* amorphous SiO2 with 4.1 OH per nm², reaction O-H* + acetone → O-(acetone·H)*, 1.45 nm² cell: rev-vdW-DF2//r²SCAN+rVV10 (remark: r2SCAN+rVV10 missed its lab check on barriers; one patch of a glass that a learned potential made; the slab has a lower form) barrier height measured from the adsorbed state 1.39 eV, E_TS relative to the separated reactants 0.25 eV
* substitutional Sn (Ru site, 4.2 Å deep) in Ru/Si-terminated RuSi(110) (CsCl prototype): RPBE on rescaled rev-vdW-DF2 geometries (remark: the same calculation in rev-vdW-DF2 missed its lab check on pure metals) substitution energy referenced to solid α-Sn and solid Ru 4.86 eV
* amorphous Ga-Zn mixed oxide with a molar Ga-to-Zn ratio of 1:1, Zn atom (neighbours O at 1.91, 1.93, 1.96 and 2.00 Å; nearest metal Ga at 3.10 Å; 7.06 Å from the defect) at an O vacancy holding one H (charge 0; as H on metal; the missing O was bonded to 1 Ga and 3 Zn; nearest metals Zn at 1.7 Å, Zn at 2.0 Å, Ga at 2.2 Å, Zn at 2.3 Å and Ga at 3.3 Å): LAK on r²SCAN geometries (remark: a learned potential made the glass; this form is never the stable one in HSE06) l = 0 component of the spin population in the atom's PAW augmentation sphere 0.002 electrons, p-orbital spin population in the atom's PAW sphere 0.002 electrons, d-orbital spin population in the atom's PAW sphere 0.002 electrons
* the gas-phase reaction Te(NCO)2 → Te(NCO) + NCO: CCSD(T)//PBE0-D3(BJ) (remark: not checked against measurements) bond-breaking enthalpy at 298 K 244.0 kJ/mol